Calculated properties

* Be₃CdSe₂Te₂ (Fmm2, orthorhombic): r2SCAN+D3(BJ)-ATM electron effective mass 0.36 m_e
* MgHgS2 (Pmc21): DFT-PBEsol electron effective mass 0.16 m_e
* AlGeSe (R3̄m, rhombohedral): r2SCAN+D3(BJ) electron effective mass 0.50 m_e
* Cu₂GaAlTe₂Se₂ (C2, monoclinic): DFT-PBEsol electron effective mass 0.06 m_e
* CdSn₂ZnO₄ (Pm, monoclinic): rSCAN electron effective mass 0.27 m_e
* Mg6SeSTe4 (C2/m): DFT-r2SCAN (remark: doubtful) electron effective mass 0.26 m_e
* Cd₆TeS₅ (Cm, monoclinic): r2SCAN+D3(BJ) electron effective mass 0.15 m_e
* K₂BiIO₆ (Fm3̄m, cubic): DFT (LDA) electron effective mass 0.24 m_e
* Ba₄Te₃O (Pm3̄m, cubic): DFT-HSE06 electron effective mass 0.38 m_e
* MgCdZn₂O₄ (Amm2, orthorhombic): DFT-PBEsol electron effective mass 0.17 m_e
* Cu₂In₂S₃O (Cm, monoclinic): DFT-r2SCAN electron effective mass 0.30 m_e
* W₂MoS₅Se (Cm, monoclinic): DFT (LDA) (remark: doubtful) electron effective mass 0.62 m_e
* GaSbTeO₆ (P312, trigonal): DFT-PBEsol electron effective mass 0.29 m_e
* Zn6STe5 (C222): DFT-PBEsol electron effective mass 0.10 m_e
* Mg₂YNbO₆ (R3, rhombohedral): WC electron effective mass 1.99 m_e
* LuInOSe2 (P4/nmm): DFT-HSE06 electron effective mass 0.18 m_e